Crystal & Symmetry & Case & Method & Remark & Adsorption energy per N atom relative to ½ N$_2$ (negative = bound, no ZPE) [eV] \\
\hline
hexagonal Ru & P6$_3$/mmc, no. 194 & freestanding 0.7-nm-thick (10$\bar{1}$0)-oriented thin film, 6 atomic layers thick, both surfaces Ru-terminated and cut 0.78 Å above the subsurface layer, top surface covered by an ordered N overlayer of 8.7 atoms nm⁻² & DFT-r2SCAN & not checked against measurements; magnetic here, unlike the bulk, perhaps spuriously & -0.42 \\
cubic Cu & Fm$\bar{3}$m, no. 225 & freestanding 1.24-nm-thick (111)-oriented thin film, 6-atomic-layer slab, ordered N adsorption on the top side at a coverage of 9 × 10¹⁴ atoms/cm² & DFT-r2SCAN & not checked against measurements; the adsorbed layer is unstable against desorbing as molecules & 1.93 \\
orthorhombic NiSi & Pnma, no. 62 & freestanding 0.84-nm-thick (001)-oriented thin film, slab of 12 atomic layers cleaved to leave Si 0.59 Å above the underlying Ni plane on each face, upper face carrying an ordered array of 5.9 N adatoms per nm² & DFT-r2SCAN & not checked against measurements & -0.15 \\
NiAl & Pm-3m & free-standing 1.21 nm thick (110) film, 6 atomic layers, with 8.6 N atoms/nm² adsorbed in an ordered layer on the top face & PBEsol on rescaled r²SCAN geometries & not checked against measurements & 0.34 \\
cubic Al$_3$Sc & Pm$\bar{3}$m, no. 221 & freestanding 0.71-nm-thick (111)-oriented thin film, 3-atomic-layer slab, ordered N adsorption on the top side at a coverage of 3.5 × 10¹⁴ atoms/cm² & DFT-r2SCAN & not checked against measurements & -1.39 \\
cubic Mo & Im$\bar{3}$m, no. 229 & freestanding 1.1-nm-thick (100)-oriented thin film, 7-atomic-layer slab, ordered N adsorption on the top side at a coverage of 10.1 × 10¹⁴ atoms/cm² & PBEsol on rescaled r²SCAN geometries & not checked against measurements & -2.23 \\
cubic CoAl & Pm$\bar{3}$m, no. 221 & freestanding 0.8-nm-thick (110)-oriented thin film, 4-atomic-layer slab, ordered N adsorption on the top side at a coverage of 8.9 × 10¹⁴ atoms/cm² & DFT-PBEsol & not checked against measurements; the adsorbed layer is unstable against desorbing as molecules & 0.01 \\
Rh & Fm-3m & free-standing 1.1 nm thick (111) film, 5 atomic layers, with 8 N atoms/nm² adsorbed in an ordered layer on the top face & RPBE on rescaled r²SCAN geometries & not checked against measurements & 0.35 \\
cubic Ir & Fm$\bar{3}$m, no. 225 & freestanding 0.68-nm-thick (110)-oriented thin film, 5-atomic-layer slab, ordered N adsorption on the top side at a coverage of 9.5 × 10¹⁴ atoms/cm² & PBEsol on rescaled r²SCAN geometries & not checked against measurements & 0.35 \\
cubic RuAl & Pm$\bar{3}$m, no. 221 & freestanding 1.9-nm-thick (110)-oriented thin film, 9-atomic-layer slab, ordered N adsorption on the top side at a coverage of 7.9 × 10¹⁴ atoms/cm² & RPBE on rescaled r²SCAN geometries & not checked against measurements & 0.17 \\
hexagonal MoP & P$\bar{6}$m2, no. 187 & freestanding 1.12-nm-thick (10$\bar{1}$0)-oriented thin film, 8-atomic-layer slab, asymmetric termination, ordered N adsorption on the P-terminated top side at a coverage of 9.7 × 10¹⁴ atoms/cm² & DFT-r2SCAN & not checked against measurements; the adsorbed layer is unstable against desorbing as molecules & 1.06 \\
Al & Fm-3m & free-standing 1.15 nm thick (111) film, 5 atomic layers, with 7.3 N atoms/nm² adsorbed in an ordered layer on the top face & RPBE on rescaled r²SCAN geometries & not checked against measurements & -0.92 \\
cubic CoSi$_2$ & Fm$\bar{3}$m, no. 225 & freestanding 0.71-nm-thick (100)-oriented thin film, 5 atomic layers thick, Si-terminated top and bottom, top side covered with 7.1 ordered N adatoms per nm² & PBEsol on rescaled r²SCAN geometries & not checked against measurements & -0.94 \\
NbAs & I41md & free-standing 1.77 nm thick (001) film, 12 atomic layers, unlike faces with the top one Nb-terminated, with 8.3 N atoms/nm² adsorbed in an ordered layer on the top face & RPBE on rescaled r²SCAN geometries & not checked against measurements & -0.43 \\